Computed values

* free-standing ZrO2 slab (parent phase: antipolar orthorhombic Pbca, orientation: (210), cation layers: 3), orientation given in the axes of a 10.1 × 5.3 × 5.1 Å cell, both faces clean: LDA on r2SCAN+rVV10 geometries (remark: not checked against measurements; it may have no barrier to the lower form; only metastable) surface energy σ (mean of both faces) 1.95 J m⁻², ΔE vs. bulk monoclinic (P21/c) 1530.5 meV per cation, magnitude of the vacuum-level step across the film 0.23 eV
* (100) slab in vacuum with 6 cation layers cleaved from bulk θ-Al2O3 (space group C2/m), indices based on a 11.8 × 2.9 × 5.6 Å unit cell, 2×1 supercell, coverage of 3 HF per 33 Å² on each side: r2SCAN+rVV10 (remark: not checked against measurements) surface energy σ (mean of both faces, relative to the crystal and free HF at 0 K) -0.65 J m⁻², energy relative to bulk corundum (α phase, R-3c) and isolated HF at 0 K -33.9 meV per cation, energy of the crystal that it was cut from relative to the bulk α (corundum, R-3c) phase 76.9 meV per cation, total-energy change on adsorption per HF added to the pristine slab (negative if stabilizing) -1.120 eV
* unsupported 2-cation-layer Hf0.5Zr0.5O2 (001) slab cleaved from the monoclinic P21/c phase, alternating Hf/Zr atomic layers, clean surfaces: r2SCAN+rVV10 (remark: not checked against measurements; it may have no barrier to the lower form; only metastable) surface energy σ (mean of both faces) 2.12 J m⁻², ΔE vs. bulk monoclinic (P21/c) 1761.4 meV per cation, energy relative to the most stable structure found for this film 377 meV per cation, magnitude of the vacuum-level step across the film 0.10 eV
* a free-standing (010) film of 2 cation layers cut from polar orthorhombic (Pca21) HfO2, polar axis c, with 2 H2O taken up on each face per 26 Å² cell: r2SCAN+rVV10 (remark: this method missed its lab check) surface energy σ (mean of both faces, relative to the crystal and free H2O at 0 K) -0.09 J m⁻², total-energy change on adsorption per H2O added to the pristine slab (negative if stabilizing) -1.877 eV
* wurtzite GaN (10-10) slab model (space group P63mc, 7 cation layers, no substrate), zero adsorbate coverage: one-shot HSE06 on r2SCAN+rVV10 orbitals and geometries (remark: not checked against measurements) surface energy σ (mean of both faces) 1.79 J m⁻², energy relative to bulk wurtzite (P63mc) 264.1 meV per cation
* VAl3(102) surface (I4/mmm), axes: 3.8 × 3.8 × 8.3 Å: RPBE//rev-vdW-DF2 (remark: not checked against measurements) surface energy σ 1.82 J m⁻²